DFT results

Formula	Space group	Method	Remark	Alloy formation enthalpy from the Cm parent compounds SnPt₂SSe₅ and SnPt₂STe₅ [meV atom⁻¹]
SnPt2STe3Se2	Cm	HSE06+D3(BJ)	doubtful: it includes the strain energy of another functional's geometry	31.60
Pt₂SnSTe₂Se₃	Cm, monoclinic	optB88-vdW	doubtful: it includes the strain energy of another functional's geometry	1.315